Computed values

amorphous SiO2 with a methylated surface, used as a model of SiOCH, having 2.8 Si-CH3 and 1.4 OH per square nanometer, reaction O-H* + AsH3 → O-AsH2* + H2, 1.45 nm² periodic slab, gas held at 10 Pa; transition-state theory on ωB97M-V//r²SCAN+rVV10 (remark: not checked against measurements; one patch of a glass that a learned potential made; the slab may have a lower form); log10(k_des/s⁻¹) of the gaseous product at 250 °C 12.4
amorphous HfO2 with 6.7×10¹⁴ OH/cm², reaction C4H12NOSi* + H2 → C4H13NOSi + H* at a full inhibitor layer of bis(dimethylamino)dimethylsilane (bound by SiMe2(NMe2)2 + H* → SiC4H12N* + C2H7N; 1.7 per nm²), 1.19 nm² periodic slab, gas held at 10 Pa; transition-state theory on r²SCAN+rVV10 (remark: this method missed its lab check on layers' densities and losses; one patch of a glass that a learned potential made); log10(k_des/s⁻¹) of the gaseous product at 250 °C 4.8; log10 of the reaction probability per impingement at T = 250 °C -20.9